| Compound | Space group | System | Functional | Remark | Result |
|---|---|---|---|---|---|
| Sr2Pb3 | P4/mbm | r2SCAN structure | DFT (r2SCAN) | - | ballistic-limit conductance per cross-sectional area, current crossing the (001) plane 0.268 ×10¹⁵ S/m²; ballistic-limit conductance per cross-sectional area, current crossing the (100) plane 0.342 ×10¹⁵ S/m²; ballistic-limit conductance per cross-sectional area, current crossing the (110) plane 0.322 ×10¹⁵ S/m²; ballistic-limit conductance per cross-sectional area, current crossing the (101) plane 0.346 ×10¹⁵ S/m²; ballistic-limit conductance per cross-sectional area, current crossing the (111) plane 0.354 ×10¹⁵ S/m² |
| Ga$_{2}$PtLi | Fm$\bar{3}$m, No. 225 | relaxed using the r2SCAN functional | hybrid DFT (HSE06) | - | ballistic-limit conductance per cross-sectional area, current crossing the (001) plane 0.686 ×10¹⁵ S/m²; ballistic-limit conductance per cross-sectional area, current crossing the (110) plane 0.678 ×10¹⁵ S/m²; ballistic-limit conductance per cross-sectional area, current crossing the (111) plane 0.708 ×10¹⁵ S/m² |
| V$_{3}$B$_{4}$ | Immm, No. 71 | - | TASK | not checked against measurements | ballistic-limit conductance per cross-sectional area, current crossing the (111) plane 0.798 ×10¹⁵ S/m²; mean ballistic G/A, averaged over all planes 0.794 ×10¹⁵ S/m² |
| CaCu5-type SrCu5 | P6/mmm | - | hybrid DFT (HSE06) | not checked against measurements | ballistic-limit conductance per cross-sectional area, current crossing the (0001) plane 0.872 ×10¹⁵ S/m²; ballistic-limit conductance per cross-sectional area, current crossing the (10$\bar{1}$0) plane 0.557 ×10¹⁵ S/m²; ballistic-limit conductance per cross-sectional area, current crossing the (11$\bar{2}$0) plane 0.580 ×10¹⁵ S/m²; ballistic-limit conductance per cross-sectional area, current crossing the (10$\bar{1}$1) plane 0.793 ×10¹⁵ S/m²; mean ballistic G/A, averaged over all planes 0.697 ×10¹⁵ S/m² |
| Pd$_{2}$Ta | Immm, No. 71 | - | DFT-PBEsol | not checked against measurements | ballistic-limit conductance per cross-sectional area, current crossing the (001) plane 0.510 ×10¹⁵ S/m²; ballistic-limit conductance per cross-sectional area, current crossing the (100) plane 0.981 ×10¹⁵ S/m²; ballistic-limit conductance per cross-sectional area, current crossing the (010) plane 0.919 ×10¹⁵ S/m²; ballistic-limit conductance per cross-sectional area, current crossing the (110) plane 0.958 ×10¹⁵ S/m²; ballistic-limit conductance per cross-sectional area, current crossing the (101) plane 0.960 ×10¹⁵ S/m²; ballistic-limit conductance per cross-sectional area, current crossing the (011) plane 0.860 ×10¹⁵ S/m² |
| RuHfSi | P$\bar{6}$2m, No. 189 | relaxed using the r2SCAN functional | DFT-PBEsol | - | ballistic-limit conductance per cross-sectional area, current crossing the (0001) plane 0.801 ×10¹⁵ S/m²; ballistic-limit conductance per cross-sectional area, current crossing the (10$\bar{1}$0) plane 0.227 ×10¹⁵ S/m²; ballistic-limit conductance per cross-sectional area, current crossing the (11$\bar{2}$0) plane 0.224 ×10¹⁵ S/m²; ballistic-limit conductance per cross-sectional area, current crossing the (10$\bar{1}$1) plane 0.704 ×10¹⁵ S/m² |
| L21 AlScCu$_{2}$ | - | relaxed using the r2SCAN functional | hybrid DFT (HSE06) | - | ballistic-limit conductance per cross-sectional area, current crossing the (001) plane 0.530 ×10¹⁵ S/m²; ballistic-limit conductance per cross-sectional area, current crossing the (110) plane 0.553 ×10¹⁵ S/m²; ballistic-limit conductance per cross-sectional area, current crossing the (111) plane 0.589 ×10¹⁵ S/m² |
| Mo6SbS8 | R-3 | r2SCAN structure | DFT-PBEsol | - | ballistic-limit conductance per cross-sectional area, current crossing the (0001) plane 0.238 ×10¹⁵ S/m²; ballistic-limit conductance per cross-sectional area, current crossing the (10$\bar{1}$0) plane 0.133 ×10¹⁵ S/m²; ballistic-limit conductance per cross-sectional area, current crossing the (11$\bar{2}$0) plane 0.131 ×10¹⁵ S/m²; ballistic-limit conductance per cross-sectional area, current crossing the (10$\bar{1}$1) plane 0.173 ×10¹⁵ S/m² |
| L12 Ir$_{3}$Ti | - | relaxed using the r2SCAN functional | DFT (r2SCAN) | - | ballistic-limit conductance per cross-sectional area, current crossing the (001) plane 0.955 ×10¹⁵ S/m²; ballistic-limit conductance per cross-sectional area, current crossing the (110) plane 0.912 ×10¹⁵ S/m²; ballistic-limit conductance per cross-sectional area, current crossing the (111) plane 0.928 ×10¹⁵ S/m² |
| TiP-type ZrAs | P63/mmc | r2SCAN structure | LAK | - | ballistic-limit conductance per cross-sectional area, current crossing the (0001) plane 0.216 ×10¹⁵ S/m²; ballistic-limit conductance per cross-sectional area, current crossing the (10$\bar{1}$0) plane 0.299 ×10¹⁵ S/m²; ballistic-limit conductance per cross-sectional area, current crossing the (11$\bar{2}$0) plane 0.306 ×10¹⁵ S/m²; ballistic-limit conductance per cross-sectional area, current crossing the (10$\bar{1}$1) plane 0.295 ×10¹⁵ S/m² |
| L12 Ru$_{3}$Nb | - | - | RPBE | not checked against measurements | ballistic-limit conductance per cross-sectional area, current crossing the (001) plane 1.50 ×10¹⁵ S/m²; ballistic-limit conductance per cross-sectional area, current crossing the (110) plane 1.49 ×10¹⁵ S/m²; ballistic-limit conductance per cross-sectional area, current crossing the (111) plane 1.52 ×10¹⁵ S/m²; mean ballistic G/A, averaged over all planes 1.51 ×10¹⁵ S/m² |
| ScGe$_{2}$ | Cmcm, No. 63 | - | TASK | not checked against measurements | ballistic-limit conductance per cross-sectional area, current crossing the (001) plane 0.709 ×10¹⁵ S/m²; ballistic-limit conductance per cross-sectional area, current crossing the (100) plane 0.588 ×10¹⁵ S/m²; ballistic-limit conductance per cross-sectional area, current crossing the (010) plane 0.435 ×10¹⁵ S/m²; ballistic-limit conductance per cross-sectional area, current crossing the (110) plane 0.583 ×10¹⁵ S/m²; ballistic-limit conductance per cross-sectional area, current crossing the (101) plane 0.628 ×10¹⁵ S/m²; ballistic-limit conductance per cross-sectional area, current crossing the (011) plane 0.705 ×10¹⁵ S/m² |
| Pb$_{3}$Na | Pm$\bar{3}$m, No. 221 | relaxed using the r2SCAN functional | DFT (r2SCAN) | - | ballistic-limit conductance per cross-sectional area, current crossing the (001) plane 0.688 ×10¹⁵ S/m²; ballistic-limit conductance per cross-sectional area, current crossing the (110) plane 0.744 ×10¹⁵ S/m²; ballistic-limit conductance per cross-sectional area, current crossing the (111) plane 0.759 ×10¹⁵ S/m² |
| Bi$_{2}$CoHf$_{6}$ | P$\bar{6}$2m, No. 189 | relaxed using the r2SCAN functional | r2SCAN+SOC | - | ballistic-limit conductance per cross-sectional area, current crossing the (0001) plane 0.723 ×10¹⁵ S/m²; ballistic-limit conductance per cross-sectional area, current crossing the (10$\bar{1}$0) plane 0.171 ×10¹⁵ S/m²; ballistic-limit conductance per cross-sectional area, current crossing the (11$\bar{2}$0) plane 0.170 ×10¹⁵ S/m²; ballistic-limit conductance per cross-sectional area, current crossing the (10$\bar{1}$1) plane 0.642 ×10¹⁵ S/m² |
| CaPtSi | Pnma | r2SCAN structure, axes b < a < c | DFT-PBEsol | - | ballistic-limit conductance per cross-sectional area, current crossing the (001) plane 0.426 ×10¹⁵ S/m²; ballistic-limit conductance per cross-sectional area, current crossing the (100) plane 0.381 ×10¹⁵ S/m²; ballistic-limit conductance per cross-sectional area, current crossing the (010) plane 0.547 ×10¹⁵ S/m²; ballistic-limit conductance per cross-sectional area, current crossing the (110) plane 0.508 ×10¹⁵ S/m²; ballistic-limit conductance per cross-sectional area, current crossing the (101) plane 0.432 ×10¹⁵ S/m²; ballistic-limit conductance per cross-sectional area, current crossing the (011) plane 0.535 ×10¹⁵ S/m² |
| delta-Ga$_{3}$Ni$_{5}$ | - | a < b setting | r2SCAN+SOC | not checked against measurements | ballistic-limit conductance per cross-sectional area, current crossing the (001) plane 0.587 ×10¹⁵ S/m²; ballistic-limit conductance per cross-sectional area, current crossing the (100) plane 0.644 ×10¹⁵ S/m²; ballistic-limit conductance per cross-sectional area, current crossing the (010) plane 0.483 ×10¹⁵ S/m²; ballistic-limit conductance per cross-sectional area, current crossing the (110) plane 0.568 ×10¹⁵ S/m²; ballistic-limit conductance per cross-sectional area, current crossing the (101) plane 0.591 ×10¹⁵ S/m²; ballistic-limit conductance per cross-sectional area, current crossing the (011) plane 0.578 ×10¹⁵ S/m² |
| Be$_{17}$Zr$_{2}$ | R$\bar{3}$m, No. 166 | relaxed using the r2SCAN functional | r2SCAN+SOC | - | ballistic-limit conductance per cross-sectional area, current crossing the (0001) plane 0.415 ×10¹⁵ S/m²; ballistic-limit conductance per cross-sectional area, current crossing the (10$\bar{1}$0) plane 0.407 ×10¹⁵ S/m²; ballistic-limit conductance per cross-sectional area, current crossing the (11$\bar{2}$0) plane 0.397 ×10¹⁵ S/m²; ballistic-limit conductance per cross-sectional area, current crossing the (10$\bar{1}$1) plane 0.408 ×10¹⁵ S/m² |
| Sc$_{5}$Si$_{3}$ | P6$_{3}$/mcm, No. 193 | relaxed using the r2SCAN functional | LAK | - | ballistic-limit conductance per cross-sectional area, current crossing the (0001) plane 0.237 ×10¹⁵ S/m²; ballistic-limit conductance per cross-sectional area, current crossing the (10$\bar{1}$0) plane 0.222 ×10¹⁵ S/m²; ballistic-limit conductance per cross-sectional area, current crossing the (11$\bar{2}$0) plane 0.219 ×10¹⁵ S/m²; ballistic-limit conductance per cross-sectional area, current crossing the (10$\bar{1}$1) plane 0.240 ×10¹⁵ S/m² |
| AlZrNi$_{2}$ | Fm$\bar{3}$m, No. 225 | relaxed using the r2SCAN functional | r2SCAN+SOC | the lattice has imaginary phonons at 295 K in one or more functionals | ballistic-limit conductance per cross-sectional area, current crossing the (001) plane 0.689 ×10¹⁵ S/m²; ballistic-limit conductance per cross-sectional area, current crossing the (110) plane 0.771 ×10¹⁵ S/m²; ballistic-limit conductance per cross-sectional area, current crossing the (111) plane 0.834 ×10¹⁵ S/m² |
| Pb$_{3}$La$_{5}$As | P6$_{3}$/mcm, No. 193 | relaxed using the r2SCAN functional | DFT-PBEsol | its Fermi surface is small, so slight doping could change this greatly | ballistic-limit conductance per cross-sectional area, current crossing the (0001) plane 0.0521 ×10¹⁵ S/m²; ballistic-limit conductance per cross-sectional area, current crossing the (10$\bar{1}$0) plane 0.0345 ×10¹⁵ S/m²; ballistic-limit conductance per cross-sectional area, current crossing the (11$\bar{2}$0) plane 0.0347 ×10¹⁵ S/m²; ballistic-limit conductance per cross-sectional area, current crossing the (10$\bar{1}$1) plane 0.0473 ×10¹⁵ S/m² |
| Pt$_{2}$LuSi$_{2}$ | I4/mmm, No. 139 | relaxed using the r2SCAN functional | hybrid DFT (HSE06) | - | ballistic-limit conductance per cross-sectional area, current crossing the (001) plane 0.733 ×10¹⁵ S/m²; ballistic-limit conductance per cross-sectional area, current crossing the (100) plane 0.611 ×10¹⁵ S/m²; ballistic-limit conductance per cross-sectional area, current crossing the (110) plane 0.592 ×10¹⁵ S/m²; ballistic-limit conductance per cross-sectional area, current crossing the (101) plane 0.643 ×10¹⁵ S/m²; ballistic-limit conductance per cross-sectional area, current crossing the (111) plane 0.613 ×10¹⁵ S/m² |
| CoHfP | Pnma, No. 62 | DFT-r2SCAN optimised structure, b$_{0}$ < a$_{0}$ < c$_{0}$ | DFT-PBEsol | - | ballistic-limit conductance per cross-sectional area, current crossing the (111) plane 0.0595 ×10¹⁵ S/m² |
| CoScB$_{4}$ | Pbam, No. 55 | at the r2SCAN equilibrium geometry, lattice constants ordered c < a < b | LAK | - | ballistic-limit conductance per cross-sectional area, current crossing the (111) plane 0.378 ×10¹⁵ S/m² |
| ZrGa2-type TiAl$_{2}$ | - | a < b setting | r2SCAN+SOC | not checked against measurements | ballistic-limit conductance per cross-sectional area, current crossing the (111) plane 0.417 ×10¹⁵ S/m²; mean ballistic G/A, averaged over all planes 0.399 ×10¹⁵ S/m² |